{"compound": "As2 Ba1 F12", "space_group": "P-1", "method": "r2SCAN+rVV10", "hole eff. mass (14° from [1−10]) [m_e]": 13, "effective mass of holes at 28° to the ac-plane normal [m_e]": 40}
{"compound": "Cl1 Cs2 I5 Ta1", "space_group": "I4mm", "method": "r2SCAN+rVV10", "m_h* (ab plane) [m_e]": 5.9, "effective hole mass along the crystallographic c axis [m_e]": 23}
{"compound": "Rb2Mn(SO4)F3", "space_group": "P21/c", "method": "r2SCAN+U", "m* of holes at 8° from the a-axis [m_e]": 3.2, "hole effective mass m_h* at 8° from the (001) normal [m_e]": 24}
{"compound": "Cl2 I1 Ti1", "space_group": "Amm2", "method": "r2SCAN+U+rVV10", "a-axis hole effective mass [m_e]": 1.2, "hole effective mass along b [m_e]": 13, "effective hole mass along the crystallographic c axis [m_e]": 23}
{"compound": "Lu2 S3", "space_group": "Pnma", "method": "DFT (r2SCAN)", "effective hole mass along the crystallographic c axis [m_e]": 0.45, "a-axis hole effective mass [m_e]": 0.89, "hole effective mass along b [m_e]": 1.7}
{"compound": "K3TlCe2S6", "space_group": "C2/m", "method": "r2SCAN+rVV10", "hole effective mass at 5° from the c axis [m_e]": 1.3, "hole effective mass along b [m_e]": 2.2, "effective mass of holes at 5° to the bc-plane normal [m_e]": 12}
{"compound": "F6 Ga1 Li1 Zn1", "space_group": "P42nm", "method": "DFT (r2SCAN)", "m_h* (ab plane) [m_e]": 2.1}
{"compound": "I6 Sc2 Tl1", "space_group": "C2/m", "method": "r2SCAN+rVV10", "hole effective mass along b [m_e]": 3.9, "hole eff. mass (5° from [10−1]) [m_e]": 8.0}
{"compound": "C7H7BrOS", "space_group": "P212121", "method": "r2SCAN+rVV10", "effective hole mass along the crystallographic c axis [m_e]": 5.3, "a-axis hole effective mass [m_e]": 19, "hole effective mass along b [m_e]": 25}
{"compound": "O7 Sb1 Sc1 Y2", "space_group": "Imma", "method": "DFT (r2SCAN)", "a-axis hole effective mass [m_e]": 0.58, "hole effective mass along b [m_e]": 2.0, "effective hole mass along the crystallographic c axis [m_e]": 4.6}
{"compound": "Ag1 Fe1 O7 V2", "space_group": "P-1", "method": "r2SCAN+U", "hole effective mass m_h* at 32° from the (001) normal [m_e]": 2.2, "hole effective mass at 43° from the c axis [m_e]": 4.6, "m* of holes at 32° from the a-axis [m_e]": 16}
{"compound": "Li2 O3 Pb2", "space_group": "P21/c", "method": "r2SCAN+rVV10", "effective mass of holes at 11° to the bc-plane normal [m_e]": 1.1, "hole effective mass along b [m_e]": 2.3, "hole effective mass at 11° from the c axis [m_e]": 26}
{"compound": "Cu1 In2 Na1 S4", "space_group": "I-4", "method": "DFT (r2SCAN)", "m_h* (ab plane) [m_e]": 2.2, "effective hole mass along the crystallographic c axis [m_e]": 1.3}
{"compound": "H1 Li3 O4 Po1", "space_group": "P21/m", "method": "r2SCAN+rVV10", "hole effective mass m_h* normal to the (001) plane [m_e]": 1.3, "a-axis hole effective mass [m_e]": 3.9, "hole effective mass along b [m_e]": 4.2}
{"compound": "In2 Se4 Sr1", "space_group": "Fddd", "method": "r2SCAN+rVV10", "a-axis hole effective mass [m_e]": 0.71, "hole effective mass along b [m_e]": 1.1, "effective hole mass along the crystallographic c axis [m_e]": 1.9}
{"compound": "Cl4 Cs3 In1", "space_group": "Cmcm", "method": "r2SCAN+rVV10", "a-axis hole effective mass [m_e]": 0.69, "hole effective mass along b [m_e]": 1.7, "effective hole mass along the crystallographic c axis [m_e]": 7.0}
{"compound": "RbAuBr4", "space_group": "P21/c", "method": "r2SCAN+rVV10", "hole effective mass along b [m_e]": 4.1, "hole effective mass at 8° from the c axis [m_e]": 5.0, "effective mass of holes at 8° to the bc-plane normal [m_e]": 5.9}
{"compound": "Ba1 Ca1 Sb2 Zn1", "space_group": "Cmc21", "method": "r2SCAN+rVV10", "effective hole mass along the crystallographic c axis [m_e]": 0.16, "a-axis hole effective mass [m_e]": 0.74, "hole effective mass along b [m_e]": 1.3}
{"compound": "Bi1 Eu1 Na3 Sb2 Sr2", "space_group": "Amm2", "method": "r2SCAN+rVV10", "a-axis hole effective mass [m_e]": 3.6}
{"compound": "BaCN2", "space_group": "R-3m", "method": "DFT (r2SCAN)", "m_h* (ab plane) [m_e]": 1.9, "effective hole mass along the crystallographic c axis [m_e]": 0.82}
{"compound": "SbP3O9", "space_group": "C2221", "method": "DFT (r2SCAN)", "hole effective mass along b [m_e]": 2.0, "effective hole mass along the crystallographic c axis [m_e]": 2.3, "a-axis hole effective mass [m_e]": 3.0}
{"compound": "C10H16F6N10O2Si", "space_group": "P-1", "method": "r2SCAN+rVV10", "effective mass of holes at 2° to the bc-plane normal [m_e]": 2.9, "hole effective mass along b [m_e]": 9.8}
{"compound": "Fe2 O5 Ti1", "space_group": "Cmc21", "method": "r2SCAN+U", "hole effective mass along b [m_e]": 2.2, "a-axis hole effective mass [m_e]": 3.3, "effective hole mass along the crystallographic c axis [m_e]": 5.5}
{"compound": "Cl6 Sn1 U1", "space_group": "P-31c", "method": "r2SCAN+U", "m_h* (ab plane) [m_e]": 1.0, "effective hole mass along the crystallographic c axis [m_e]": 3.9}